Simulation summary

## Ba2ZrTiO6 in Fm-3m, cubic
SevenNet-0 (machine-learned potential) results
volume per atom: 14.2 Å^3/atom